Computed values

Calculations on the gas-phase dissociative electron attachment e⁻ + Al(C5Me5)Me2 → AlMe2⁻ + C5Me5 with PBE0-D3(BJ)//ωB97X-D3(BJ) (remark: not checked against measurements) yield a thermodynamic threshold (T = 0 K) of 2.36 eV.

With r2SCAN-D4//ωB97X-D3(BJ), we obtain for the gas-phase dissociative ionization e⁻ + iPrOH → CH3CHOH + CH3⁺ + 2 e⁻ (parent molecule: isopropanol) a thermodynamic threshold (T = 0 K) of 13.42 eV.

With B2GP-PLYP-D3(BJ)//ωB97X-D3(BJ), we obtain for the gas-phase dissociative ionization e⁻ + Si(vinyl)4 → Si(vinyl)3 + C2H3⁺ + 2 e⁻ (remark: not checked against measurements) a thermodynamic threshold (T = 0 K) of 12.69 eV.

With CCSD(T)//ωB97X-D3(BJ), we obtain for the gas-phase DEA reaction TaF2(OH) + e⁻ → TaF(OH) + F⁻ (remark: not checked against measurements; a ground state's spin is unsure) a thermodynamic threshold (T = 0 K) of 3.32 eV.

With PBE0-D3(BJ)//ωB97X-D3(BJ), we obtain for the gas-phase dissociative ionization e⁻ + SiCl(NHMe) → Si(NHMe) + Cl⁺ + 2 e⁻ (remark: not checked against measurements) a thermodynamic threshold (T = 0 K) of 17.43 eV.

Calculations on the gas-phase dissociative ionization e⁻ + MoCl4(NEt2) → MoCl4 + NEt2⁺ (rearranged) + 2 e⁻ with ωB97M-V//ωB97X-D3(BJ) (remark: not checked against measurements) yield a thermodynamic threshold (T = 0 K) of 6.84 eV.

With r2SCAN-D4//ωB97X-D3(BJ), we obtain for the polar dissociation of an isolated MnO2 molecule to MnO⁺ and O⁻ by electron impact (remark: not checked against measurements) a thermodynamic threshold (T = 0 K) of 12.15 eV.

Calculations on the gas-phase dissociative electron attachment e⁻ + AcOMe → CH3OCO⁻ + CH3 (parent molecule: methyl acetate) with B2GP-PLYP-D3(BJ)//ωB97X-D3(BJ) (remark: not checked against measurements) yield a thermodynamic threshold (T = 0 K) of 2.71 eV.